With DFT (LDA), we obtain for CsKAgInBr6 (F-43m) (remark: doubtful: the cell and its end members may not have kept one structure) a formation energy referenced to the Fm-3m phases of Cs2AgInBr6 and K2AgInBr6 of 0.537 meV atom⁻¹.